Task: estimate the DFT-r2SCAN result for vacancy-assisted Os migration in Al3Sc in No. 221 (substitutional on the Al site, paired with V_Al).
Answer: Bader charge of Os (in the lowest state) -3.75 e, magnetic moment of Os (in the lowest state) 0 μB, relaxation volume (in the lowest state) -4.6 Å³, shortest Os-Al distance (in the lowest state) 2.73 Å and shortest Os-Sc distance (in the lowest state) 2.85 Å